{"formula": "rutile tin dioxide", "sg": "P4₂/mnm", "case": "Sbᵢ defect, minimum-energy geometry along the jump path", "xc": "r²SCAN", "remark": "not checked against measurements", "relaxation volume (charge +3, Fermi level at the valence band top) [Å³]": 24.4, "relaxation volume (charge +3, Fermi level at the conduction band bottom) [Å³]": 50.1}
{"formula": "gas-phase reaction Sn(OH)Cl₃ + H₂O → Sn(OH)₂Cl₂ + HCl", "xc": "transition-state theory with Eckart tunneling on PBE0-D3(BJ)//ωB97X-D3(BJ)", "remark": "the same calculation in ωB97M-V missed its lab check on rates", "log10 of the rate constant in cm³ molecule⁻¹ s⁻¹ (100 °C, high-pressure limit)": -20.6, "log10 of the rate constant in cm³ molecule⁻¹ s⁻¹ (200 °C, high-pressure limit)": -19.2, "log10 of the rate constant in cm³ molecule⁻¹ s⁻¹ (300 °C, high-pressure limit)": -18.2, "log10 of the rate constant in cm³ molecule⁻¹ s⁻¹ (400 °C, high-pressure limit)": -17.5}
{"formula": "HfZrO4", "sg": "Pc", "case": "F on O's site next to N on O's site, polar orthorhombic phase, Hf and Zr in alternate (001) planes, charge -1, spin 1/2, on the O site with 1 Hf and 2 Zr at a mean 2.11 Å and the O site with 2 Hf and 2 Zr at a mean 2.19 Å, about C1 symmetry, nucleus: O with 2 Zr at 2.01 to 2.20 Å and 1 Hf at 2.08 Å, 2.2 Å from the atom with the most spin", "xc": "HSE", "principal ¹⁷O hyperfine value (smallest in size) [MHz]": -0.99, "principal ¹⁷O hyperfine value (middle in size) [MHz]": -1.43, "principal ¹⁷O hyperfine value (largest in size) [MHz]": -12.5, "core-polarization part of the isotropic ¹⁷O hyperfine coupling [MHz]": 2.16}
{"formula": "splitting of the Ge–N bond of GeF₃-NHGe(OH)₃ (a molecular model of the oxidised surface of germanium nitride) on reaction with HCl in water", "case": "3 additional explicit water molecules, 1 M preassociated etchant, associative pathway", "xc": "ωB97M-V/SMD//B3LYP-D4", "remark": "this method missed its lab check", "electronic energy of the third intermediate relative to the separated reactants (adduct) [kJ/mol]": -149.0, "electronic energy of the fourth transition state relative to the separated reactants (H transfer) [kJ/mol]": -130.4, "electronic energy of the fourth intermediate relative to the separated reactants (adduct) [kJ/mol]": -132.8, "electronic energy of the product complex relative to the separated reactants [kJ/mol]": -133.1}